Computed values

According to r2SCAN meta-GGA, an O atom (neighbours In at 2.07 Å (which has 5 O), In at 2.09 Å (4 O), In at 2.17 Å (5 O); 2.3 Å from the defect) at an O vacancy (charge +1; the missing O was bonded to 3 In; nearest metals In at 1.8 Å, In at 2.0 Å, In at 2.2 Å, Zn at 3.2 Å and Zn at 3.4 Å) in InGaZnO$_{4}$ in a low-density amorphous state at 4.75 g/cm³ (remark: a learned potential made the glass; this form is never the stable one in HSE06) has a net s spin on the atom (in its PAW sphere) of 0.005 electrons and a net p spin on the atom (in its PAW sphere) of 0.077 electrons.